Computed values

r2SCAN predicts that ScWC (space group Pmmn) (no spin) has a cell volume per atom of 14.5 Å3/atom. r2SCAN gives Ba<sub>2</sub>ThZr<sub>4</sub>N<sub>8</sub> (space group No. 166) a net spin moment of 0.00 μB/atom. r2SCAN+rVV10 gives In<sub>2</sub>TeS<sub>5</sub> (space group No. 2) a formation energy per atom of -0.46 eV atom⁻¹. r2SCAN+rVV10 gives SiCO<sub>4</sub> (space group No. 164) a density ρ of 1.95 g/cc, a formation energy ΔE<sub>cp</sub> relative to the most competing phases of 38 meV/atom and an atomization energy per atom of 6.17 eV atom⁻¹. r2SCAN predicts that Pb2AlOsO6 (space group Fm-3m) has a formation energy per atom of -1.68 eV atom⁻¹. r2SCAN gives Ag<sub>2</sub>IrWO<sub>6</sub> (space group No. 148) a formation energy per atom of -1.14 eV atom⁻¹. PBEsol predicts that A15 V<sub>3</sub>Al has a density ρ of 5.56 g/cc, a formation energy ΔE<sub>cp</sub> relative to the most competing phases of 24 meV/atom and a DOS(E<sub>F</sub>) of 2.11 per eV per atom. r2SCAN+rVV10 predicts that NiAs-type cobalt monosulfide (space group No. 194) has a formation energy per atom of -0.40 eV atom⁻¹. As measured, it has a formation enthalpy of -19.8 kcal/mol (β, 298 K). r2SCAN+U gives MgV<sub>3</sub>O<sub>7</sub> (space group No. 62) (remark: the magnetic order is undecided) a net spin moment of 0.00 μB/atom. r2SCAN gives Sr<sub>6</sub>(O<sub>2</sub>)<sub>7</sub> (space group No. 12) a net spin moment of 0.00 μB/atom. r2SCAN+rVV10 predicts that the (102) surface of ZrNbFe2Co2Ga2 (space group P-4m2) has a surface formation energy of 2.54 J m⁻². r2SCAN+rVV10 predicts that AlSbO<sub>3</sub> (space group No. 54) has a cell volume per atom of 12.6 Å3/atom. r2SCAN+rVV10 gives SnMoN<sub>2</sub> (space group No. 10) a net spin moment of 0.00 μB/atom. r2SCAN+rVV10 predicts that LaCdAsO (space group No. 129) has a net spin moment of 0.00 μB/atom. HSE06 predicts that As<sub>9</sub>F (space group No. 146) has a calculated band gap of 2.16 eV. r2SCAN+rVV10 predicts that tantalum trisulfide (TaS<sub>3</sub>) (space group No. 2) has a net spin moment of 0.00 μB/atom.